{"formula": "wurtzite CdSe (P6₃mc) in which 1.39% of the Cd sites hold Al, a dopant density of 2.4×10²⁰ cm⁻³", "case": "without spin-orbit coupling, r2SCAN+rVV10 cell size and shape kept as before doping, periodically spaced neutral dopants", "xc": "LAK on r2SCAN geometries", "remark": "not checked against measurements", "EF − E_CBM of the pure host at equal electron concentration with a homogeneous compensating background charge [eV]": 0.740}
{"formula": "Sn-doped BP (F-43m, 3.12% of B sites substituted, 1.3×10²¹ cm⁻³)", "case": "without spin-orbit coupling, periodic arrangement of neutral dopant atoms, undoped bulk r2SCAN cell dimensions", "xc": "HSE06 on r2SCAN geometries", "remark": "not checked against measurements", "EF − E_CBM of the pure host at equal electron concentration with a homogeneous compensating background charge [eV]": 0.312}